{"compound": "a 4-atom Rh cluster on bare monoclinic WO3(001)", "system": "lowest heaped or upright form", "method": "r2SCAN+rVV10", "closest Rh···Rh contact within the cluster [Å]": 2.39, "nearest-neighbour distance to surface O [Å]": 2.00, "cluster net charge from Bader analysis [e]": 1.05, "net Hirshfeld spin moment of the cluster [μ_B]": 1.0, "adhesion energy relative to the free cluster frozen in its supported geometry (positive = bound) [eV]": 5.24}